Calculated properties

According to r²SCAN, V3AsO [Cmcm] has a max. atomic moment of 1.62 Bohr magnetons, a volume magnetization μ0M of 0.00 T and an abs((N_↑ − N_↓)/(N_↑ + N_↓)) at EF of 0.00 %.
According to PBE0, Ca7Mg4AuO12 [Cm] has a max. atomic moment of 0.49 Bohr magnetons, a volume magnetization μ0M of 0.00 T and an energy by which FM order is favored over the best competing order of -2 meV per magnetic atom.
According to r2SCAN+rVV10, MnSn2Te4 [R-3m] (remark: the magnetic order is undecided) has a max. atomic moment of 4.20 Bohr magnetons, a volume magnetization μ0M of 0.00 T, an abs((N_↑ − N_↓)/(N_↑ + N_↓)) at EF of 0.00 % and an energy by which FM order is favored over the best competing order of -4 meV per magnetic atom.
According to r²SCAN, Zr15MoO32 [P1] (remark: the magnetic order is undecided) has a max. atomic moment of 1.08 Bohr magnetons, a volume magnetization μ0M of 0.04 T and an energy by which FM order is favored over the best competing order of 0.0 meV per magnetic atom.
According to r²SCAN, CsGd2Ag3Te5 [Cmcm] has a max. atomic moment of 7.02 Bohr magnetons, a volume magnetization μ0M of 0.00 T and an energy by which FM order is favored over the best competing order of -2 meV per magnetic atom.
At the HSE06 level, FeSb2O6 [P42/mnm] shows a max. atomic moment of 3.48 Bohr magnetons, a volume magnetization μ0M of 0.00 T and an energy by which FM order is favored over the best competing order of -3 meV per magnetic atom.
According to r²SCAN, Mg15AuHf8O32 [P1] (remark: the magnetic order is undecided) has a max. atomic moment of 0.36 Bohr magnetons, a volume magnetization μ0M of 0.02 T and an energy by which FM order is favored over the best competing order of 0.0 meV per magnetic atom.
At the r2SCAN+rVV10 level, Hg8Zn3VSe12 [P1] (remark: the magnetic order is undecided) shows a max. atomic moment of 2.14 Bohr magnetons, a volume magnetization μ0M of 0.05 T, an abs((N_↑ − N_↓)/(N_↑ + N_↓)) at EF of 57 % and an energy by which FM order is favored over the best competing order of 0.0 meV per magnetic atom.
At the r²SCAN level, Lu2Co12P7 [P-6] shows a max. atomic moment of 1.24 Bohr magnetons, a volume magnetization μ0M of 0.31 T, an abs((N_↑ − N_↓)/(N_↑ + N_↓)) at EF of 27 % and an energy by which FM order is favored over the best competing order of 11 meV per magnetic atom. When Lu2Co12P7 (P-6) is measured, the saturation moment per atom is 0.19 μB.
At the r²SCAN level, Y12Cu5Bi [Immm] shows a max. atomic moment of 0.03 Bohr magnetons, a volume magnetization μ0M of 0.02 T and an abs((N_↑ − N_↓)/(N_↑ + N_↓)) at EF of 2 %.
At the r2SCAN+rVV10 level, La3AlSn3 [C2/m] (remark: the magnetic order is undecided) shows a max. atomic moment of 0.12 Bohr magnetons, a volume magnetization μ0M of 0.03 T and an abs((N_↑ − N_↓)/(N_↑ + N_↓)) at EF of 3 %.
At the r2SCAN+U level, K2CoV2O7 [P-421m] (remark: the magnetic order is undecided) shows a max. atomic moment of 2.50 Bohr magnetons, a volume magnetization μ0M of 0.18 T and an energy by which FM order is favored over the best competing order of 0.0 meV per magnetic atom.
According to r2SCANh, YMoO3 [Pnma] has a max. atomic moment of 1.56 Bohr magnetons, a volume magnetization μ0M of 0.00 T and an energy by which FM order is favored over the best competing order of -125 meV per magnetic atom.
At the r2SCAN+rVV10 level, FeTaTe3 [P21/m] shows a max. atomic moment of 2.78 Bohr magnetons, a volume magnetization μ0M of 0.00 T and an energy by which FM order is favored over the best competing order of -91 meV per magnetic atom.
According to r2SCAN+rVV10, CoHF3 [P21/c] has a max. atomic moment of 2.60 Bohr magnetons, a volume magnetization μ0M of 0.00 T and an energy by which FM order is favored over the best competing order of -31 meV per magnetic atom.
According to r²SCAN, ScCo6As4 [P-6m2] has a max. atomic moment of 1.04 Bohr magnetons, a volume magnetization μ0M of 0.00 T, an abs((N_↑ − N_↓)/(N_↑ + N_↓)) at EF of 0.00 % and an energy by which FM order is favored over the best competing order of -11 meV per magnetic atom.